Simulation summary

r²SCAN with semicore states predicts that a Ga atom (bonded to 6 O at 1.87 to 2.13 Å) in amorphous mixed oxide of indium, gallium and zinc in the atomic proportions 2:1:1 (defect-free quenched configuration #4) (remark: such values missed their lab check; a learned potential made the glass) has a ⁷¹Ga C_Q of -17.4 MHz.
harmonic transition-state theory on r²SCAN+rVV10//rev-vdW-DF2 predicts that the reaction (CH3)2NNH2* → CH3N(CH2)NH2* + H* on Ru(0001) precovered with 1.9 (EtCp) per nm² (1.59 nm² cell) (remark: the same calculation in rev-vdW-DF2 missed its lab check on clean surfaces' barriers; may be too fast, as any rise to the separated fragments isn't counted) has a log10(k1/s⁻¹), forward step, T = 200 °C of 5.9, a log10(k1/s⁻¹), forward step, T = 300 °C of 7.1 and a log10(k1/s⁻¹), forward step, T = 400 °C of 7.9.
HSE06 on r²SCAN geometries gives a Ga atom (bonded to 4 O at 1.82 to 1.87 Å) (the lower in coupling of 2 such) in amorphous mixed oxide of indium, gallium and zinc in the atomic proportions 3:1:2 (defect-free quenched configuration #1) (remark: such values missed their lab check; a learned potential made the glass) a ⁷¹Ga C_Q of 10.4 MHz.
r2SCAN meta-GGA gives a Ga atom (bonded to 4 O at 1.80 to 1.91 Å) in amorphous In-Ga-Zn oxide (In:Ga:Zn = 3:1:1) (defect-free, quenched sample 1) (remark: such values missed their lab check; a learned potential made the glass) a ⁷¹Ga C_Q of 19.0 MHz and an asymmetry parameter η of the electric field gradient tensor of 0.55.
RPBE + transition-state theory with r²SCAN vibrations gives monoclinic AlAu (space group No. 11) (stoichiometric, monoclinic cell with β = 92°) (remark: the same calculation in r2SCAN missed its lab check on diffusion in compounds; a lower path may exist) a Arrhenius activation energy at 300 °C of the net-transport (not tracer) diffusivity of Au (across (001)) of 1.76 eV, a log10 of the net-transport (not tracer) diffusivity of Au in cm²/s at 100 °C (across (001)) of -24.4, a log10 of the net-transport (not tracer) diffusivity of Au in cm²/s at 300 °C (across (001)) of -16.1 and a log10 of the net-transport (not tracer) diffusivity of Au in cm²/s at 400 °C (across (001)) of -13.8.
transition-state theory on CCSD(T)//PBE0-D3(BJ) with Lindemann falloff gives the gas-phase reaction Al(CH3CH(CH2)CH3)2F → Al(CH3CH(CH2)CH3)(CH3)F + CH3CHCH2 (remark: the same calculation in ωB97M-V missed its lab check on main-group rates) a log10(k_uni/s⁻¹) at 300 °C, 100 Pa N2 buffer gas of -1.5.
r²SCAN on r²SCAN+rVV10 geometries predicts that the reaction B-O + NH3 → B-NH2 + H-O of one molecule with one B-O bond in BSG (Si30B8O72, B:Si = 4:15) (at one 1.37 Å bond of the attacked BO3 unit, selected for low transition-state energy, the leaving O bridging 1 B and 1 Si at an angle of 124°) (remark: barely checked against measurements; the glass is a bond-switching model; probably about 0.2 eV too low, to judge by coupled cluster on molecules) has a relative TS energy ΔETS (w.r.t. the gas-phase reactant and guest-free glass) of 0.51 eV and an Ea (from the molecule's lowest state next to the bond) of 1.34 eV.
DFT (PBEsol) predicts that Heusler InTiNi2 (r2SCAN-relaxed structure) (remark: the lattice has imaginary phonons at 295 K in one or more functionals) has an areal ballistic conductance for transport normal to the (001) plane of 0.651 ×10¹⁵ S/m², an areal ballistic conductance for transport normal to the (110) plane of 0.720 ×10¹⁵ S/m² and an areal ballistic conductance for transport normal to the (111) plane of 0.767 ×10¹⁵ S/m².
HSE06 hybrid DFT predicts that orthorhombic Pt2MgCa2 (space group No. 71) (remark: not checked against measurements) has a ρλ along the a axis at constant λ of 13.2 ×10⁻¹⁶ Ω m², a resistivity–mean free path product for transport along b, constant-λ approximation of 13.4 ×10⁻¹⁶ Ω m², a ρλ along the c axis at constant λ of 19.1 ×10⁻¹⁶ Ω m² and a directionally averaged resistivity–mean free path product, constant-λ approximation of 14.8 ×10⁻¹⁶ Ω m².
r2SCAN meta-GGA gives the bound H–vacancy pair, with the vacancy on the Ti site, in hexagonal AlTi2N (space group No. 194) (remark: not checked against measurements) a log₁₀ cv for 50% H trapping at 100 °C (cv in vacancies per host atom) of -5.6, a log₁₀ cv for 50% H trapping at 400 °C (cv in vacancies per host atom) of -3.3 and a log₁₀ cv for 50% H trapping at 800 °C (cv in vacancies per host atom) of -2.1.
PBEsol (partly with r²SCAN force constants) + T-matrix and Boltzmann transport predicts that the point defect F_{i} in zinc blende GeSi (ordered approximant, net defect charge -1 e, 1×10²⁶ defects/m³, e-ph scattering omitted) (remark: the same calculation in r2SCAN missed its lab check on dopants that give free carriers; the real, disordered material conducts heat much less well) has a lattice thermal conductivity κL at room temperature with the defect modeled as a massless force-constant perturbation of 77.6 W/(m·K).
harmonic transition-state theory on RPBE//rev-vdW-DF2 predicts that the reaction Nb(CH3O)5* + H* → Nb(CH3O)4* + CH3OH* on Si-terminated NbSi2(10-12) (remark: the barrier may be far too high, as the path may not begin at the reactant's lowest pose) has a common logarithm of the rate constant of the forward reaction in s⁻¹ per site, at 200 °C and unit coverages of 0.1, a common logarithm of the rate constant of the forward reaction in s⁻¹ per site, at 300 °C and unit coverages of 2.6, a common logarithm of the rate constant of the forward reaction in s⁻¹ per site, at 400 °C and unit coverages of 4.3 and a log10 of the backward rate constant in site⁻¹ s⁻¹ at 300 °C and unit coverages of 5.1.